PW6B95-D3(BJ)//ωB97X-D3(BJ) run on prereaction complex for gas-phase formation of Sc(CH₃O)₃ and HCl from Sc(CH₃O)₂Cl and CH₃OH by protonolysis, singlet (remark: not checked against measurements) finished: enthalpy at 298 K relative to the separated reactants = -102.4 kJ/mol
PBE0-D3(BJ)//ωB97X-D3(BJ) run on the reactant complex of the gas-phase abstraction Al(CH3CH(CH3)O)(CH3)2 + O → Al(CH3C(CH3)O)(CH3)2 + OH, triplet (remark: not checked against measurements) finished: enthalpy at 298 K relative to the separated reactants = -152.6 kJ/mol
ωB97M-V//ωB97X-D3(BJ) run on product complex of the gas-phase ligand exchange Nb(N(CH3)2)5 + AlH(CH3)2 → NbH(N(CH3)2)4 + Al(N(CH3)2)(CH3)2, singlet (remark: not checked against measurements) finished: enthalpy at 298 K relative to the separated reactants = -172.5 kJ/mol
PBE0-D3(BJ)//ωB97X-D3(BJ) run on reactant complex of the gas-phase reaction MoH2Cp2 + SiH(OSiH3)3 → MoH(Si(OSiH3)3)Cp2 + H2, singlet; second reactant: a molecular model of a hydride; surface modeled: silica (remark: not checked against measurements) finished: enthalpy at 298 K relative to the separated reactants = -30.4 kJ/mol
PBE0-D3(BJ)//ωB97X-D3(BJ) run on product complex of the gas-phase protolysis Ti(N(CH3)2)2Cl2 + CH3OH → Ti(N(CH3)2)(CH3O)Cl2 + HN(CH3)2, singlet (remark: not checked against measurements) finished: enthalpy at 298 K relative to the separated reactants = -108.2 kJ/mol
ωB97M-V//ωB97X-D3(BJ) run on the reactant complex of the gas-phase abstraction Al(CH3)2Cl + Br → Al(CH2)(CH3)Cl + HBr, doublet (remark: not checked against measurements) finished: enthalpy at 298 K relative to the separated reactants = -107.8 kJ/mol
PBE0-D3(BJ)//ωB97X-D3(BJ) run on reactant complex of the gas-phase protolysis Ti(N(CH3)2)3Cp + CH3OH → Ti(N(CH3)2)3(CH3O) + CpH, singlet (remark: not checked against measurements) finished: enthalpy at 298 K relative to the separated reactants = -28.5 kJ/mol
ωB97M-V//ωB97X-D3(BJ) run on reactant complex (RC) for the ligand-exchange reaction CuI + SiH₂Cl₂ → CuH + SiHCl₂I in the gas phase, singlet (remark: not checked against measurements) finished: enthalpy at 298 K relative to the separated reactants = -71.8 kJ/mol
PW6B95-D3(BJ)//ωB97X-D3(BJ) run on the reactant complex of the gas-phase insertion GaF3 + SiHCl → Ga(SiHClF)F2, singlet (remark: not checked against measurements) finished: enthalpy at 298 K relative to the separated reactants = -146.4 kJ/mol
PW6B95-D3(BJ)//ωB97X-D3(BJ) run on reactant complex of the gas-phase reaction Ru(cyclo[CHCHCHCHN])(EtCp) + SiH(OSiH3)3 → RuH(cyclo[CHCHCHCHN]) + Si(OSiH3)3(cyclo[C(CH2CH3)CHCHCHCH]), singlet; second reactant: a molecular model of a hydride; surface modeled: silica (remark: not checked against measurements) finished: enthalpy at 298 K relative to the separated reactants = -37.8 kJ/mol
ωB97M-V//ωB97X-D3(BJ) run on pre-abstraction complex for Pt(CH₃)₂(CO)₂ + OH → Pt(CH₂)(CH₃)(CO)₂ + H₂O (gas phase), doublet (remark: not checked against measurements) finished: enthalpy at 298 K relative to the separated reactants = -50.5 kJ/mol
ωB97M-V//ωB97X-D3(BJ) run on intermediate of the gas-phase ligand exchange Hf(N(CH3)2)4 + BCl3 → Hf(N(CH3)2)3Cl + BCl2N(CH3)2, singlet, with both the old and the new bonds (remark: not checked against measurements) finished: enthalpy at 298 K relative to the separated reactants = -202.6 kJ/mol
PW6B95-D3(BJ)//ωB97X-D3(BJ) run on reactant complex of the gas-phase protolysis Ir(hfac)(CO)2 + N2H4 → Ir(NH2NH)(CO)2 + Hhfac, singlet; Hhfac: hexafluoroacetylacetone (enol), hfac: hexafluoroacetylacetonate (remark: not checked against measurements) finished: enthalpy at 298 K relative to the separated reactants = -27.6 kJ/mol
PW6B95-D3(BJ)//ωB97X-D3(BJ) run on prereaction complex for gas-phase formation of InF₃ and CH₄ from In(CH₃)F₂ and HF by protonolysis, singlet (remark: not checked against measurements) finished: enthalpy at 298 K relative to the separated reactants = -57.2 kJ/mol
r2SCAN-D4//ωB97X-D3(BJ) run on the reactant complex of the gas-phase insertion NbCl5 + SiHCl → Nb(SiHCl2)Cl4, singlet (remark: not checked against measurements) finished: enthalpy at 298 K relative to the separated reactants = -109.8 kJ/mol
r2SCAN-D4//ωB97X-D3(BJ) run on the reactant complex of the gas-phase ligand exchange PtF6 + In(CH3)3 → Pt(CH3)F5 + In(CH3)2F, triplet (remark: not checked against measurements; strong spin-orbit coupling is left out) finished: enthalpy at 298 K relative to the separated reactants = -323.1 kJ/mol